Relaxed structures from a DFT study of Ni(CH2CHCH) adsorbed on Ni/Si-terminated NiSi(010) (axes b < a < c)

They can include metastable forms and reference structures, such as a clean host or a free molecule. Learned potentials proposed many of the starting structures, and made any amorphous part.

A slab (C3H4Ni41Si40), relaxed in rev-vdW-DF2 with the first 32 atoms held:
88
Lattice="11.2008 0 0 -5.6004 10.3126 0 0 0 22.5" pbc="T T F"
Ni 1.742 0.04 6
Ni 7.342 0.04 6
Si -0.473 0.931 6
Si 5.128 0.931 6
Ni 1.058 2.618 6
Ni 6.659 2.618 6
Si 3.273 3.509 6
Si 8.873 3.509 6
Ni 1.742 5.196 6
Ni 7.343 5.196 6
Si -0.473 6.087 6
Si 5.128 6.087 6
Ni 1.058 7.774 6
Ni 6.659 7.774 6
Si -2.328 8.666 6
Si 3.273 8.666 6
Si 2.328 1.647 7.682
Si 7.928 1.647 7.682
Ni -1.058 2.538 7.682
Ni 4.542 2.538 7.682
Si 0.473 4.225 7.682
Si 6.073 4.225 7.682
Ni -1.742 5.117 7.682
Ni 3.858 5.117 7.682
Si -3.273 6.803 7.682
Si 2.328 6.803 7.682
Ni -1.058 7.695 7.682
Ni 4.542 7.695 7.682
Si 0.473 9.382 7.682
Si 6.073 9.382 7.682
Ni -1.742 10.273 7.682
Ni 3.858 10.273 7.682
Ni 7.365 0.038 9.35
Si -0.456 0.918 9.343
Si 8.81 3.484 9.294
Ni 1.782 5.196 9.347
Si -0.398 6.097 9.271
Ni 6.63 7.784 9.348
Si -2.362 8.71 9.309
Ni 1.734 0.07 9.38
Si 5.132 0.974 9.361
Ni 1.085 2.63 9.389
Ni 6.637 2.647 9.37
Si 3.318 3.534 9.4
Ni 7.3 5.206 9.361
Si 5.101 6.093 9.384
Ni 1.101 7.796 9.373
Si 3.301 8.633 9.403
Ni -1.746 5.104 10.794
Ni -1.086 2.511 10.932
Si -3.19 6.837 10.932
Ni -1.04 7.715 10.854
Ni 3.885 0.007 11
Si 7.953 1.631 11.008
Si 0.376 4.268 10.955
Si 6.044 9.335 11.038
Si 0.461 9.403 11.019
Si 2.359 1.702 11.099
Ni 4.507 2.602 11.142
Si 6.128 4.25 11.145
Si 2.259 6.679 11.083
Ni 3.869 10.243 11.057
Ni 3.952 5.113 11.151
Ni 4.529 7.651 11.154
Ni 1.796 0.026 12.509
Ni 0.935 2.72 12.497
Ni 0.901 7.744 12.542
Ni 6.868 7.85 12.528
Ni 7.314 0.09 12.568
Si -0.336 0.886 12.619
Si 5.218 0.938 12.65
Ni 6.749 2.638 12.577
Ni 7.652 5.288 12.556
Si 8.909 3.418 12.658
Ni 1.251 5.257 12.711
Si -0.888 6.148 12.713
Si -2.188 8.63 12.685
Si 3.092 8.699 12.715
Si 3.001 3.707 12.789
Si 5.494 6.085 12.821
Ni 3.21 6.55 13.186
C 4.699 6.101 14.52
H 4.719 3.305 14.596
C 3.712 3.756 14.573
C 3.769 5.191 15.006
H 4.897 6.992 15.128
H 3.05 3.165 15.223
H 3.207 5.457 15.908

A slab (C3H4Ni41Si40), relaxed in rev-vdW-DF2 with the first 32 atoms held:
88
Lattice="11.2008 0 0 -5.6004 10.3126 0 0 0 22.5" pbc="T T F"
Ni 1.742 0.04 6
Ni 7.342 0.04 6
Si -0.473 0.931 6
Si 5.128 0.931 6
Ni 1.058 2.618 6
Ni 6.659 2.618 6
Si 3.273 3.509 6
Si 8.873 3.509 6
Ni 1.742 5.196 6
Ni 7.343 5.196 6
Si -0.473 6.087 6
Si 5.128 6.087 6
Ni 1.058 7.774 6
Ni 6.659 7.774 6
Si -2.328 8.666 6
Si 3.273 8.666 6
Si 2.328 1.647 7.682
Si 7.928 1.647 7.682
Ni -1.058 2.538 7.682
Ni 4.542 2.538 7.682
Si 0.473 4.225 7.682
Si 6.073 4.225 7.682
Ni -1.742 5.117 7.682
Ni 3.858 5.117 7.682
Si -3.273 6.803 7.682
Si 2.328 6.803 7.682
Ni -1.058 7.695 7.682
Ni 4.542 7.695 7.682
Si 0.473 9.382 7.682
Si 6.073 9.382 7.682
Ni -1.742 10.273 7.682
Ni 3.858 10.273 7.682
Si 5.142 0.955 9.334
Si 3.26 3.537 9.345
Si 8.851 3.514 9.338
Si -0.435 6.077 9.313
Ni 6.635 7.779 9.336
Si -2.369 8.677 9.31
Ni 7.358 0.048 9.365
Ni 1.721 0.051 9.379
Si -0.478 0.903 9.386
Ni 1.042 2.622 9.352
Ni 6.661 2.639 9.365
Ni 1.757 5.214 9.354
Ni 7.325 5.218 9.389
Si 5.11 6.099 9.368
Ni 1.079 7.79 9.366
Si 3.283 8.675 9.368
Ni -1.05 7.688 10.887
Si 7.943 1.633 11.044
Si 2.321 1.659 11.041
Ni -1.079 2.531 11.027
Ni 4.518 2.571 10.983
Si 0.44 4.227 11.002
Ni -1.733 5.119 10.972
Si -3.232 6.865 11.027
Si 0.405 9.423 10.989
Ni -1.76 10.302 10.969
Si 6.046 4.256 11.067
Ni 3.891 5.147 11.09
Si 2.307 6.785 11.08
Ni 4.487 7.665 11.081
Si 6.14 9.248 11.076
Ni 3.875 10.255 11.109
Ni 6.634 2.654 12.549
Ni 7.39 5.26 12.53
Ni 0.891 7.821 12.527
Ni 1.785 0.04 12.57
Ni 7.183 0.135 12.571
Ni 1.071 2.695 12.569
Ni 1.679 5.206 12.568
Si -2.161 8.665 12.65
Si 5.056 0.974 12.696
Si -0.379 1.05 12.725
Si 3.195 3.492 12.652
Si 8.775 3.494 12.655
Si -0.465 6.019 12.657
Si 2.946 8.685 12.661
Si 5.284 6.16 12.769
Ni 6.962 7.792 12.859
Ni 5.017 9.206 13.171
H 3.342 6.305 14.418
C 4.44 6.403 14.476
C 6.125 8.279 14.542
C 4.908 7.746 14.96
H 4.793 5.626 15.181
H -4.581 8.995 15.212
H 4.425 8.139 15.867

A slab (C3H4Ni41Si40), relaxed in rev-vdW-DF2 with the first 32 atoms held:
88
Lattice="11.2008 0 0 -5.6004 10.3126 0 0 0 22.5" pbc="T T F"
Ni 1.742 0.04 6
Ni 7.342 0.04 6
Si -0.473 0.931 6
Si 5.128 0.931 6
Ni 1.058 2.618 6
Ni 6.659 2.618 6
Si 3.273 3.509 6
Si 8.873 3.509 6
Ni 1.742 5.196 6
Ni 7.343 5.196 6
Si -0.473 6.087 6
Si 5.128 6.087 6
Ni 1.058 7.774 6
Ni 6.659 7.774 6
Si -2.328 8.666 6
Si 3.273 8.666 6
Si 2.328 1.647 7.682
Si 7.928 1.647 7.682
Ni -1.058 2.538 7.682
Ni 4.542 2.538 7.682
Si 0.473 4.225 7.682
Si 6.073 4.225 7.682
Ni -1.742 5.117 7.682
Ni 3.858 5.117 7.682
Si -3.273 6.803 7.682
Si 2.328 6.803 7.682
Ni -1.058 7.695 7.682
Ni 4.542 7.695 7.682
Si 0.473 9.382 7.682
Si 6.073 9.382 7.682
Ni -1.742 10.273 7.682
Ni 3.858 10.273 7.682
Si 5.157 0.991 9.316
Ni 7.346 5.168 9.329
Si -0.457 6.125 9.34
Ni 6.62 7.771 9.314
Si -2.36 8.649 9.319
Si 3.273 8.691 9.349
Ni 1.724 0.045 9.375
Ni 7.354 0.051 9.361
Si -0.478 0.89 9.402
Ni 1.048 2.619 9.361
Ni 6.692 2.638 9.395
Si 8.899 3.465 9.369
Si 3.284 3.567 9.382
Ni 1.746 5.231 9.376
Si 5.099 6.085 9.382
Ni 1.068 7.795 9.383
Ni -1.73 5.096 10.931
Si -3.264 6.786 10.901
Ni -1.758 10.304 10.853
Si 8.02 1.594 11.048
Si 2.345 1.664 11.023
Ni 4.531 2.61 11.045
Si 0.437 4.2 11.002
Ni -1.172 7.683 11.049
Ni 4.462 7.692 11.007
Si 0.364 9.4 10.965
Ni -1.032 2.46 11.111
Si 6.109 4.277 11.083
Si 2.314 6.841 11.132
Si 6.194 9.216 11.078
Ni 3.959 5.197 11.189
Ni 3.947 10.203 11.187
Ni 1.842 0.026 12.545
Ni 7.201 0.109 12.499
Ni 6.689 2.632 12.509
Ni 1.679 5.217 12.541
Ni 1.082 2.654 12.557
Ni 7.508 5.279 12.569
Si 5.623 6.479 12.613
Ni 0.831 7.856 12.561
Si 5.092 0.949 12.675
Si 3.169 3.528 12.657
Si 8.835 3.465 12.668
Si -0.468 5.978 12.652
Ni -3.582 7.849 12.802
Si 2.989 8.693 12.791
Si -0.338 0.904 12.879
Si -1.678 9.089 12.93
Ni 5.4 8.733 13.146
C 3.841 8.521 14.453
C 10.103 0.696 14.637
H 9.049 1.028 14.64
H 3.834 7.556 14.972
C 4.631 9.541 14.988
H -0.535 1.319 15.348
H 5.231 9.311 15.877

A slab (C3H4Ni41Si40), relaxed in rev-vdW-DF2 with the first 32 atoms held:
88
Lattice="11.2008 0 0 -5.6004 10.3126 0 0 0 22.5" pbc="T T F"
Ni 1.742 0.04 6
Ni 7.342 0.04 6
Si -0.473 0.931 6
Si 5.128 0.931 6
Ni 1.058 2.618 6
Ni 6.659 2.618 6
Si 3.273 3.509 6
Si 8.873 3.509 6
Ni 1.742 5.196 6
Ni 7.343 5.196 6
Si -0.473 6.087 6
Si 5.128 6.087 6
Ni 1.058 7.774 6
Ni 6.659 7.774 6
Si -2.328 8.666 6
Si 3.273 8.666 6
Si 2.328 1.647 7.682
Si 7.928 1.647 7.682
Ni -1.058 2.538 7.682
Ni 4.542 2.538 7.682
Si 0.473 4.225 7.682
Si 6.073 4.225 7.682
Ni -1.742 5.117 7.682
Ni 3.858 5.117 7.682
Si -3.273 6.803 7.682
Si 2.328 6.803 7.682
Ni -1.058 7.695 7.682
Ni 4.542 7.695 7.682
Si 0.473 9.382 7.682
Si 6.073 9.382 7.682
Ni -1.742 10.273 7.682
Ni 3.858 10.273 7.682
Ni 1.723 0.042 9.338
Ni 7.376 0.042 9.347
Si 5.217 0.927 9.267
Si -0.469 0.954 9.337
Ni 1.029 2.641 9.348
Si 3.222 3.563 9.292
Ni 7.373 5.195 9.347
Si -2.368 8.618 9.309
Ni 6.707 2.633 9.382
Si 8.897 3.474 9.404
Ni 1.719 5.226 9.382
Si -0.472 6.08 9.366
Si 5.134 6.142 9.352
Ni 1.075 7.8 9.409
Ni 6.655 7.791 9.374
Si 3.303 8.673 9.39
Ni 4.544 2.562 10.803
Ni -1.758 10.265 10.77
Si 2.406 1.693 10.929
Si 6.054 4.259 10.988
Ni 3.889 5.167 10.977
Si -3.233 6.754 11.035
Ni -1.055 7.681 10.99
Ni 3.96 10.283 11.01
Si 0.46 4.166 11.077
Ni -1.714 5.063 11.102
Si 2.349 6.837 11.074
Si -5.055 9.367 11.093
Si 0.399 9.48 11.056
Si 7.786 1.448 11.167
Ni -1.113 2.498 11.169
Ni 4.486 7.765 11.172
Ni 6.42 2.657 12.542
Ni 1.834 5.181 12.531
Ni 1.033 7.888 12.534
Ni 2.052 0.118 12.551
Si -0.057 0.944 12.598
Ni 1.309 2.696 12.586
Ni 7.295 5.2 12.588
Si -0.286 6.074 12.622
Ni 6.723 7.768 12.563
Si 4.652 1.005 12.674
Si 8.646 3.444 12.738
Si 3.477 3.487 12.686
Si 5.194 6.068 12.675
Si -2.33 8.547 12.674
Si 3.079 8.935 12.779
Ni 6.803 0.155 12.915
Ni 9.046 1.187 13.255
C 3.973 9.652 14.288
H 4.981 9.326 14.568
H 1.24 10.197 14.712
C 7.599 0.732 14.788
C 8.941 0.317 15.097
H 7.19 1.577 15.346
H 9.491 0.793 15.915

A slab (C3H4Ni41Si40), relaxed in rev-vdW-DF2 with the first 32 atoms held:
88
Lattice="11.2008 0 0 -5.6004 10.3126 0 0 0 22.5" pbc="T T F"
Ni 1.742 0.04 6
Ni 7.342 0.04 6
Si -0.473 0.931 6
Si 5.128 0.931 6
Ni 1.058 2.618 6
Ni 6.659 2.618 6
Si 3.273 3.509 6
Si 8.873 3.509 6
Ni 1.742 5.196 6
Ni 7.343 5.196 6
Si -0.473 6.087 6
Si 5.128 6.087 6
Ni 1.058 7.774 6
Ni 6.659 7.774 6
Si -2.328 8.666 6
Si 3.273 8.666 6
Si 2.328 1.647 7.682
Si 7.928 1.647 7.682
Ni -1.058 2.538 7.682
Ni 4.542 2.538 7.682
Si 0.473 4.225 7.682
Si 6.073 4.225 7.682
Ni -1.742 5.117 7.682
Ni 3.858 5.117 7.682
Si -3.273 6.803 7.682
Si 2.328 6.803 7.682
Ni -1.058 7.695 7.682
Ni 4.542 7.695 7.682
Si 0.473 9.382 7.682
Si 6.073 9.382 7.682
Ni -1.742 10.273 7.682
Ni 3.858 10.273 7.682
Ni 6.644 2.614 9.348
Si 3.24 3.497 9.324
Si 8.833 3.533 9.304
Ni 1.748 5.216 9.326
Si 5.142 6.124 9.336
Ni 1.755 0.04 9.361
Ni 7.339 0.039 9.379
Si -0.448 0.896 9.363
Si 5.114 0.921 9.366
Ni 1.059 2.617 9.363
Ni 7.341 5.221 9.354
Si -0.474 6.115 9.356
Ni 1.051 7.795 9.373
Ni 6.669 7.801 9.378
Si -2.319 8.658 9.371
Si 3.281 8.683 9.371
Ni -1.05 2.584 10.892
Ni 3.861 5.109 10.946
Si 7.981 1.66 11.005
Ni 4.498 2.544 11.006
Si 6.053 4.2 10.985
Si 0.483 4.262 10.997
Ni -1.716 5.113 11.02
Si 2.343 6.796 11.022
Ni 4.517 7.67 11.047
Si 2.289 1.614 11.101
Si -3.282 6.789 11.071
Ni -1.101 7.691 11.111
Si 0.446 9.366 11.056
Si 6.093 9.375 11.073
Ni -1.763 10.267 11.076
Ni 3.889 10.277 11.067
Ni 6.721 2.679 12.54
Ni 7.354 5.149 12.539
Ni 7.355 0.1 12.555
Si 5.271 0.987 12.566
Ni 1.09 2.76 12.583
Ni 1.755 5.243 12.576
Ni 1.007 7.761 12.553
Si 8.9 3.438 12.719
Si 3.262 3.549 12.7
Si 5.184 5.887 12.66
Si -0.41 5.999 12.703
Ni 6.607 7.696 12.654
Si -2.459 8.627 12.704
Si 3.064 8.567 12.725
Ni 1.663 0.121 12.751
Si -0.598 1.308 12.781
Ni 5.016 9.456 13.189
C -2.622 9.598 14.291
H 6.567 7.724 14.648
C 6.214 8.786 14.672
H -1.814 10.242 14.657
C -3.884 9.73 14.875
H 5.407 8.858 15.419
H 1.562 0.22 15.606
